{"compound": "corundum-type Mg4Ta2O9", "system": "temperature: 300", "method": "HSE", "lattice thermal conductivity along c at 300 K by the Boltzmann equation in HSE06 [W/(m K)]": 8.01}
{"compound": "RuInGa2", "space_group": "P2_1/c", "system": "temperature: 300, bands: hse06, carriers: holes, doping: 19", "method": "r²SCAN's bands fitted to HSE06's (with spin-orbit coupling)", "band gap of the bands used, in HSE06 with spin-orbit coupling [eV]": 0.67}
{"compound": "Ba2Gd2Cu2Ti2O11", "space_group": "Pmc2_1", "method": "r²SCAN+U, with HSE06's ε∞", "highest vibration at Γ, with the longitudinal shift [cm⁻¹]": 774, "largest principal refractive index": 2.25}
{"compound": "WAlC2", "space_group": "P6_3/mmc", "method": "r²SCAN", "density [g/cm³]": 9.91, "energy above competing phases [meV/atom]": 279, "cohesive energy [eV/atom]": 6.60, "states at Fermi level [per eV per atom]": 0.64}
{"compound": "Be9Sb2SiTe8", "space_group": "Pmm2", "method": "r²SCAN+rVV10", "magnetic moment [μB per atom]": 0.0}
{"compound": "NiO", "space_group": "Fm-3m", "method": "r²SCAN+DMFT at 600 K with no U on the anions, paramagnetic, at long wavelengths", "long-wave refractive index by DMFT": 1.98, "lab value": "refractive index 2.37 (at 670.8 nm)"}
{"compound": "K4In3GaP4", "space_group": "Pm", "method": "r²SCAN", "shear modulus [GPa]": 13, "Young's modulus [GPa]": 33}
{"compound": "PaMn2", "space_group": "P6_3/mmc", "method": "r²SCAN", "volume [Å³ per atom]": 17}
{"compound": "Rb5AlO4", "space_group": "P2_1/c", "method": "r²SCAN", "density [g/cm³]": 3.94, "energy above competing phases [meV/atom]": 5, "cohesive energy [eV/atom]": 3.66}
{"compound": "CuZnAsO4", "space_group": "Pnma", "method": "r²SCAN+U", "theoretical least direct gap [eV]": 0.88}
{"compound": "La4Ni5Cu2", "space_group": "P2/m", "method": "r²SCAN", "formation energy [eV per atom]": -0.2}
{"compound": "Sc2Au3Ga5", "space_group": "Cmc21", "method": "GGA-PBEsol", "resistivity at 300 K of a square wire 8 nm wide [μΩ cm]": 27.4}